First-principles data

- tetragonal GaScBa₂O₄F₂ [#139], +1% (110) biaxial strain: LDA strain energy per atom 1.722 meV atom⁻¹, average in-plane stress (tensile positive) 2.300 GPa
- HfZr2Nb2N5 [R3m], -1.6% biaxial strain in the (0001) plane: r²SCAN (remark: doubtful) strain energy per atom 8.204 meV atom⁻¹
- MoC [P3m1], -1.5% biaxial strain in the (0001) plane: LDA (remark: doubtful) strain energy per atom 10.25 meV atom⁻¹
- orthorhombic ordered AlP₀.₇₅As₀.₂₅ [#38], -1.2% (001) biaxial strain: PW91 strain energy per atom 2.441 meV atom⁻¹, average in-plane stress (tensile positive) -1.534 GPa
- trigonal ordered CuGa₀.₅Al₀.₅O₂ [#164], +3.6% (101̄0) biaxial strain: MACE-MPA-0 (machine-learned potential) strain energy per atom 28.70 meV atom⁻¹, average in-plane stress (tensile positive) 11.01 GPa
- tetragonal OsCaO₃ [#140], uniaxially strained by +0.75% along [110]: PET-MAD-S 1.6 (machine-learned potential) strain energy per atom 0.381 meV atom⁻¹, uniaxial stress (tension positive) 1.383 GPa
- orthorhombic Al₅GaAs₆ [#25], (001)-plane biaxial strain: +3%, cell clamped out of plane: PET-OMat-S+D3(BJ) (machine-learned potential) strain energy per atom 19.53 meV atom⁻¹, average in-plane stress (tensile positive) 4.293 GPa
- hexagonal ordered W₀.₅Mo₀.₅SSe [#187], (0001)-plane biaxial strain: +3%, cell clamped out of plane: GFN1-xTB (tight binding) (remark: doubtful: it relaxed to a cell whose proportions differ from the given one's by over 8%) strain energy per atom 19.06 meV atom⁻¹, average in-plane stress (tensile positive) 5.312 GPa
- orthorhombic potassium thioantimonate, +1% (001) biaxial strain: MACE-MPA-0 (machine-learned potential) strain energy per atom 0.569 meV atom⁻¹, average in-plane stress (tensile positive) 0.287 GPa
- LuInGa2O6 [R3], +0.8% biaxial strain in the (0001) plane: PBEsol strain energy per atom 1.515 meV atom⁻¹, average in-plane stress (tensile positive) 2.904 GPa
- α-quartz silica [#154], +1% (0001) biaxial strain: LDA strain energy per atom 0.303 meV atom⁻¹, average in-plane stress (tensile positive) 0.786 GPa
- zinc-blende indium nitride, -2.4% (001) biaxial strain: PBE strain energy per atom 7.985 meV atom⁻¹, average in-plane stress (tensile positive) -3.357 GPa
- rhombohedral NaBiS₂ (sodium bismuth sulfide) [#166], uniaxially strained by +1% along [112̄0]: r²SCAN strain energy per atom 0.580 meV atom⁻¹, uniaxial stress (tension positive) 0.777 GPa
- tetragonal TlSbO₂ [#99], -2.25% (001) biaxial strain: MACE-MPA-0+D3(BJ) (machine-learned potential) (remark: doubtful: it relaxed to a cell whose proportions differ from the given one's by over 8%) strain energy per atom 6.799 meV atom⁻¹, average in-plane stress (tensile positive) -2.256 GPa
- monoclinic VCa₂N₃ [#15], +1.5% (001) biaxial strain: PBEsol strain energy per atom 3.539 meV atom⁻¹, average in-plane stress (tensile positive) 2.701 GPa
- trigonal MoZrN₂ [#164], +2% (112̄0) biaxial strain: SevenNet-l3i5 (machine-learned potential) strain energy per atom 11.10 meV atom⁻¹, average in-plane stress (tensile positive) 8.024 GPa
- triclinic ordered Si₀.₅Ge₁.₅N₂O [#1], uniaxially strained by +1.6% along [010]: MACE-MPA-0+D3(BJ) (machine-learned potential) strain energy per atom 1.529 meV atom⁻¹, uniaxial stress (tension positive) 2.261 GPa
- CuAu-ordered GaAlN2 [P-4m2], +3% biaxial strain in the (110) plane: PBE+D3(BJ) strain energy per atom 15.01 meV atom⁻¹, average in-plane stress (tensile positive) 6.895 GPa
- orthorhombic ordered Sn₀.₅Ge₀.₅TiO₄ [#47], uniaxially strained by +0.8% along [001]: rigid-ion Morse (force field) strain energy per atom 0.866 meV atom⁻¹, uniaxial stress (tension positive) 3.263 GPa
- SnSi4C5 [P3m1], +1.6% biaxial strain in the (0001) plane: PBEsol strain energy per atom 8.777 meV atom⁻¹, average in-plane stress (tensile positive) 7.568 GPa
- orthorhombic ordered SnS₀.₅Se₀.₅ [#31], -1% (010) biaxial strain: rev-vdW-DF2 strain energy per atom 1.593 meV atom⁻¹, average in-plane stress (tensile positive) -0.869 GPa
- CdHg5Te6 [P31m], +2.25% shear strain between [1-100] and [0001]: PBEsol strain energy per atom 0.591 meV atom⁻¹, shearing stress 0.245 GPa
- trigonal ordered In₀.₇₅Ga₀.₂₅Se₀.₇₅S₀.₂₅ [#156], +1.2% (0001) biaxial strain: r²SCAN+rVV10 strain energy per atom 2.320 meV atom⁻¹, average in-plane stress (tensile positive) 1.105 GPa
- GaAlSb2 [C2/m], +1% biaxial strain in the (001) plane: PBE (remark: doubtful) strain energy per atom 1.662 meV atom⁻¹
- trigonal In₆NP₃Sb₂ [#156], uniaxially strained by -1.6% along [11̄00]: r²SCAN strain energy per atom 1.316 meV atom⁻¹, uniaxial stress (tension positive) -1.001 GPa
- rhombohedral ordered AlP₀.₅As₀.₅ [#160], (0001)-plane biaxial strain: +4.5%, cell clamped out of plane: GFN1-xTB (tight binding) strain energy per atom 39.69 meV atom⁻¹, average in-plane stress (tensile positive) 5.889 GPa
- monoclinic ordered Sn₀.₅Si₀.₅O₂ [#14], +1.2% (001) biaxial strain: PET-OMAD-S (machine-learned potential) strain energy per atom 3.227 meV atom⁻¹, average in-plane stress (tensile positive) 4.326 GPa
- Si [C2/m], -0.8% biaxial strain in the (001) plane: modified Tersoff (force field) strain energy per atom 1.350 meV atom⁻¹, average in-plane stress (tensile positive) -1.302 GPa
- monoclinic Cu₇InO₄ [#12], (100)-plane biaxial strain: -3%, cell clamped out of plane: PBEsol (remark: doubtful) strain energy per atom 17.56 meV atom⁻¹
- orthorhombic NiSi (nickel monosilicide) [#59], uniaxially strained by -1.2% along [010]: PET-OMat-S (machine-learned potential) strain energy per atom 0.155 meV atom⁻¹, uniaxial stress (tension positive) -0.163 GPa
- trigonal ordered VSnS₃.₅Se₀.₅ [#156], uniaxially strained by -2% along [112̄0]: PET-OMat-S+D3(BJ) (machine-learned potential) strain energy per atom 2.688 meV atom⁻¹, uniaxial stress (tension positive) -2.217 GPa
- monoclinic ordered AuIn₀.₅Ga₀.₅O₂ [#12], uniaxially strained by -1% along [001]: PET-MAD-S 1.6 (machine-learned potential) strain energy per atom 0.654 meV atom⁻¹, uniaxial stress (tension positive) -1.567 GPa